(101)-oriented α-cristobalite SiO2 with 4.9 single surface silanol groups per square nanometer, etch step (*O)SiF(CH3)2 + HF(g) → *OH + SiF2(CH3)2(g) (HF breaking the last Si-O back bond), 1.63 nm² surface cell / r2SCAN+rVV10 / d(O–H) of the new bond in the product 0.97 Å